First-principles data

the aqueous oxidation of the Si-Si bond of SiH2(OH)-SiH2CH3 (a cluster model of carbon-doped silicon) by peracetic acid, 3 further explicit waters, etchant at 1 mol/L, multistep oxidation
functional: r²SCAN-D4/SMD//B3LYP-D4
remark: this method missed its lab check; in ωB97M-V/SMD it lies below a neighboring minimum, so is no barrier from that side
Gibbs free energy of the first transition state (Si-O bond formation and 2 H transfers) relative to the separated reactants at 25 °C: 57.4 kJ/mol
ΔG(TS2, 2 H transfers) vs. separated reactants at 25 °C: 57.8 kJ/mol

aqueous-phase scission of the germanium–oxygen bond in Ge(OH)<sub>3</sub>-OGe(OH)<sub>3</sub> (a molecular model for GeO<sub>2</sub>) by HF, 3 additional explicit H₂O, etchant at 1 mol L⁻¹, associative reaction path
functional: ωB97M-V/C-PCM//B3LYP-D4
remark: this method missed its lab check
complexation free energy at 25 °C (reactant complex minus separated reactants): 14.6 kJ/mol
ΔG‡(TS1) vs. separated reactants (Ge–F formation, 25 °C): 34.0 kJ/mol
ΔG for forming the first intermediate, an adduct, from the separate reactants at 25 °C: 21.3 kJ/mol
Gibbs free energy change from the separated reactants to the second intermediate, an adduct, at 25 °C: 1.8 kJ/mol
G<sub>rel</sub> of the 3rd TS (Ge-O bond-breaking step, T = 25 °C, zero at isolated reactants): 15.1 kJ/mol
relative Gibbs energy of the post-reaction complex (25 °C, separated reactants as zero): 9.4 kJ/mol